DFT results

[r²SCAN] GaInCu2O4 (P-3m1, trigonal), under uniaxial strain of +2.4% in the [1-100] direction: calculated E_g (direct) = 1.428 eV
[r²SCAN] Sn2PbBaO6 (P4/mmm, tetragonal): formation energy = -2.0 eV per atom